First-principles data

r²SCAN with HSE06's shift gives melt-quenched amorphous La₂₈.₆Zr₇.₆Hf₁.₉O₆₁.₉ (remark: a learned potential made the glass) a calculated Tauc gap of 5.08 eV and a refractive index at 633 nm of 2.092.

r²SCAN+rVV10 gives melt-quenched amorphous Si₂₃.₉Ca₁₀.₄Al₃O₆₂.₇ (remark: a learned potential made the glass) a density of 2.624 g/cm³, a Young's modulus of 71.7 GPa, a mean coordination of the cations of 4.59, a mean bond length of 1.922 Å and a formation energy of -3.12 eV/atom.

r²SCAN gives melt-quenched amorphous Si₂₅.₃K₁₂.₄Na₃.₇O₅₈.₆ (remark: a learned potential made the glass) a static dielectric constant of 5.72.

r²SCAN with HSE06's shift gives melt-quenched amorphous phosphorus-selenium-sulfur (5 at.% P, 55 at.% Se and 40 at.% S) (remark: a learned potential made the glass; this method failed a lab check: Tauc gap, between like materials) a calculated Tauc gap of 1.78 eV.

r²SCAN with HSE06's shift predicts that melt-quenched amorphous Zn₁₅.₄In₁₃Ge₁₂.₂O₅₉.₃ (remark: a learned potential made the glass) has a refractive index at 633 nm of 1.979.

r²SCAN gives melt-quenched amorphous germanium-tellurium-sulfur (48 at.% Ge, 14 at.% Te and 38 at.% S) (remark: a learned potential made the glass) a static dielectric constant of 21.3.

r²SCAN with HSE06's shift gives melt-quenched amorphous germanium-arsenic-antimony-sulfur (44 at.% Ge, 20 at.% As, 6 at.% Sb and 30 at.% S) (remark: a learned potential made the glass) a refractive index at 1550 nm of 4.143.

r²SCAN predicts that melt-quenched amorphous La₁₈Ta₆.₈Hf₆.₁Bi₅O₆₄ (remark: a learned potential made the glass) has a static dielectric constant of 23.8.

r²SCAN gives amorphous cobalt-zirconium-boron-phosphorus (82 at.% Co, 7 at.% Zr, 6 at.% B and 5 at.% P) (remark: a learned potential made the glass) a density of 8.327 g/cm³, a mean coordination of 12.2, a mean bond length of 2.519 Å and a formation energy of -0.0259 eV/atom.

r²SCAN+rVV10 predicts that melt-quenched amorphous Si₂₇.₅Y₆.₈La₅.₆O₃₃.₁N₂₇ (remark: a learned potential made the glass) has a density of 3.912 g/cm³, a Young's modulus of 122 GPa, a mean coordination of the cations of 4.80, a mean bond length of 2.018 Å and a formation energy of -2.36 eV/atom.

r²SCAN predicts that amorphous Hf50Nb50 oxide (remark: a learned potential made the glass) has a static dielectric constant of 19.4.

r²SCAN gives melt-quenched amorphous Zn₃₄.₅Ge₁₀.₃O₅₅.₂ (remark: a learned potential made the glass) a static dielectric constant of 11.9.

r²SCAN+rVV10 predicts that melt-quenched amorphous Ga₁₀.₄Zn₁₀.₄Al₉.₆Sn₉.₆O₅₉.₈ (remark: a learned potential made the glass) has a density of 5.336 g/cm³, a Young's modulus of 126 GPa, a mean coordination of the cations of 4.86, a mean bond length of 1.949 Å and a formation energy of -2.14 eV/atom.

r²SCAN gives melt-quenched amorphous Si₂₄.₆Al₁₃.₂O₄₈.₅N₁₃.₇ (remark: a learned potential made the glass) a static dielectric constant of 6.47.

r²SCAN with HSE06's shift predicts that melt-quenched amorphous Si₁₇.₂Y₁₃.₇Al₈.₂O₄₈.₈N₁₂.₂ (remark: a learned potential made the glass) has a calculated Tauc gap of 5.20 eV and a refractive index at 633 nm of 1.832.

r²SCAN with HSE06's shift gives melt-quenched amorphous silicon-nitrogen-oxygen-hydrogen (33 at.% Si, 27 at.% N, 10 at.% O and 30 at.% H, 2.539 g/cc) (remark: a learned potential made the glass; this method failed a lab check: refractive index) a refractive index at 633 nm of 1.938.

r²SCAN+rVV10 gives amorphous As16Te84 (remark: a learned potential made the glass) a density of 5.627 g/cm³, a Young's modulus of 18.0 GPa, a mean coordination of 2.35, a mean bond length of 2.777 Å and a formation energy of 0.126 eV/atom.

r²SCAN with HSE06's shift gives melt-quenched amorphous germanium-tellurium-selenium-sulfur (20 at.% Ge, 32 at.% Te, 24 at.% Se and 24 at.% S) (remark: a learned potential made the glass; this method failed a lab check: Tauc gap, between like materials) a calculated Tauc gap of 1.17 eV.

r²SCAN gives melt-quenched amorphous BCN:H (25 at.% B, 8 at.% C, 25 at.% N and 42 at.% H, 2.007 g/cc) (remark: a learned potential made the glass) a static dielectric constant of 5.46.

r²SCAN+rVV10 predicts that melt-quenched amorphous indium-germanium-tellurium-selenium (11 at.% In, 23 at.% Ge, 39 at.% Te and 27 at.% Se) (remark: a learned potential made the glass) has a density of 5.233 g/cm³, a Young's modulus of 23.2 GPa, a mean coordination of 2.88, a mean bond length of 2.636 Å and a formation energy of -0.148 eV/atom.

r²SCAN gives melt-quenched amorphous GeSb₄Se₅ (remark: a learned potential made the glass) a static dielectric constant of 22.3.

r²SCAN with HSE06's shift gives amorphous Ge27In20Se53 (remark: a learned potential made the glass) a refractive index at 1550 nm of 3.414.

a learned potential gives amorphous Ge19Sb14S67 a density of 2.991 g/cm³ and a number density of 34.43 atoms/nm³.

a learned potential predicts that melt-quenched amorphous Mg₂₄.₂Al₁₅.₄Ti₄.₄O₅₆ has a density of 3.054 g/cm³, a number density of 87.18 atoms/nm³ and a mean coordination of the cations of 4.773.